Simulation summary

According to revPBE+D3, a sheet of alpha-SnO [P4/nmm] (number of layers: 2) has a calculated smallest valence-to-conduction band gap at the same k-point of 2.239 eV. Measurements on bulk SnO (P4/nmm) find a smallest direct gap of 2.27 eV.
At the PET-OMAD-S (machine-learned potential) level, a sheet of Bi4Sb2TeS8 shows a formation enthalpy of -0.29 eV/atom.
At the PBEsol level, a neutral Pt interstitial in BaPtSi3 [I4mm] (25-atom cell, from the pure elements) shows a defect formation enthalpy ΔHf of 1.11 eV.
According to PBEsol, N substituting for O in IrO2 [P42/mnm] (1 in 16) (remark: doubtful: it includes the strain energy of another functional's geometry) has a ΔE_sub of 1.71 eV.
At the SevenNet-l3i5 (machine-learned potential) level, ordered In0.5Ga0.5Sb0.75P0.25 [R3m] shows an arithmetic mean of the Voigt and Reuss shear moduli of 18.22 GPa, a Hill Young's modulus EH of 46.82 GPa, a single-crystal elastic constant C11 of 61.09 GPa, a single-crystal elastic constant C12 of 22.71 GPa, a single-crystal elastic constant C13 of 21.76 GPa and a single-crystal elastic constant C33 of 72.20 GPa.
At the PBE level, the (11-20) surface of TiNbAlC [P-6m2] (7.6 Å film) shows an E_vac − EF of 3.44 eV.
According to PBE, SnSi2(11-20) surface [P-3m1] (H-terminated 8.3 Å slab) has an E_vac − E_VBM of 4.73 eV.
According to PBE, the neutral V_{Al} defect (site 2 of 3) in ZnAl6 [R-3m] (in the aluminum-rich limit, using a cell of 28 atoms) has a defect formation enthalpy ΔHf of 0.83 eV.
According to PBEsol, the neutral V_{Si} defect (site 7 of 10) in SnGeSi10 [P1] (24-atom simulation cell) has a calculated energy gap between occupied and unoccupied states of 0.000 eV.
At the HSE06@PBE level, the (11-20) surface of PbSb2O6-type CaSb2O6 [P-31m] (5.3 Å film) shows a calculated smallest valence-to-conduction band gap at the same k-point of 3.597 eV.
At the PBEsol level, the neutral V_{Al} defect in InGa3Al2P6 [P-4m2] (24-atom simulation cell) shows an average outward displacement of the defect's nearest neighbors of -0.060 Å and a maximum host-atom displacement of 0.186 Å.
According to PBE, the (11-20) surface of AlBP2 [P3m1] (3.5 Å film) (remark: doubtful: it includes the strain energy of another functional's geometry) has a specific surface energy of 0.45 J/m².
At the PBE0@PBE level, ordered In0.25Ga0.75P(010) surface [Cm] (5.9 Å thick layer) shows an E_vac − E_VBM of 6.09 eV.
At the MACE-MPA-0 (machine-learned potential) level, ordered Hf0.5Zr0.5N [P4/mmm] shows a lowest zone-center optical phonon frequency (negative if imaginary) of 113.8 cm⁻¹.
According to PBE, the N_{O} defect (next to 4 Mg and 2 Zn) in ordered Mg0.75Zn0.25O [Pm-3m] (dopant: N, 6.25%) has a lattice parameter along the a axis of 4.275 Å, an average bond length at the dopant site (6 nearest neighbors) of 2.110 Å and a change in average atomic volume of 0.156 %.
At the BLYP level, C40 TaSi2 [P6222] (remark: doubtful: it includes the strain energy of another functional's geometry) shows a formation enthalpy of -0.11 eV/atom. Experimentally, it has a formation enthalpy of -28 kcal/mol (298 K).
At the PET-MAD-S 1.6 (machine-learned potential) level, the neutral V_{Bi} defect in Al2SbBi [P-4m2] (32-atom host supercell, chemical potentials taken from the elemental phases) shows a defect formation enthalpy ΔHf of 3.18 eV.
At the PBEsol level, the (100) surface of Zr5CN4 [C2/m] (9.3 Å film) shows an average nearest-neighbor distance of 2.166 Å, a film thickness (nucleus to nucleus) of 8.048 Å and a separation of the closest pair of atoms of 2.048 Å.
According to PBEsol, ordered Si0.5Ge0.25Sn0.25(11-20) surface [R3m] (H-terminated 10.2 Å slab) has an E_vac − E_VBM of 4.46 eV.
At the PBEsol+D3(BJ) level, a sheet of SnGeS2Se2 [C2/m] (1 layer) shows an E_vac − E_VBM of 5.71 eV.
At the PET-MAD-S 1.6 (machine-learned potential) level, ordered Hg0.4Zn0.6S0.8Se0.2 [R3m] shows a K0 of 63 GPa.
At the PBE level, TiC(0001) surface [P63/mmc] (17.2 Å thick layer) shows a density of electronic states g(E) within roughly 0.2 eV on either side of the Fermi level of 0.148 states/eV per atom.
At the PBE level, the Sb_{Si} defect in LiRh2Si2 [P4/mbm] (1 of 12 replaced) shows a density of electronic states g(E) within roughly 0.4 eV on either side of the Fermi level of 0.307 states/eV per atom.
At the PBEsol level, NbTa2TiO8 [P-1] shows a formation enthalpy of -2.81 eV/atom.
According to MACE-MPA-0 (machine-learned potential), ordered Cd0.25Zn0.75O [R3m] has a formation enthalpy of -1.43 eV/atom.
At the LDA level, neutral antisite vanadium on the tantalum sublattice (site 1 of 2) in Ta2NbVN4 [Cm] (24-atom host supercell, chemical potentials taken from the elemental phases) (remark: doubtful: it includes the strain energy of another functional's geometry) shows a defect formation enthalpy ΔHf of 0.60 eV.
According to SCAN, the O_{N} defect in willemite-II Si3N4 (1 of 16 replaced) has a calculated widest band gap in the vicinity of the Fermi level of 4.295 eV and a calculated energy gap between occupied and unoccupied states of 0.000 eV. Experiment gives undoped Si3N4 (amorphous) a band gap of 5.0 eV (approximate value).
According to LDA+U, the Mg_{Mn} defect in MnTiO3 [R3c] (1 of 8 replaced) has a cell spin magnetic moment of 5 Bohr magnetons and a max. atomic spin moment ms of 4.488 Bohr magnetons.
At the PBEsol level, the (11-20) surface of PbCdTe2 [R-3m] (8.8 Å film) shows an average nearest-neighbor distance of 2.850 Å, a film thickness (nucleus to nucleus) of 7.396 Å and a separation of the closest pair of atoms of 2.776 Å.
At the PBEsol level, InGa2Al3N6 [Cm] shows an average distance from N to its 4 nearest neighbors of 1.959 Å.
According to PBE0@PBE, the (010) surface of Lu2Se3 [Immm] (11.0 Å film) has a calculated smallest valence-to-conduction band gap at the same k-point of 3.192 eV.
According to PBE+D3(BJ), SbVSe4 [P2/m] has a calculated bandgap of 0.00 eV.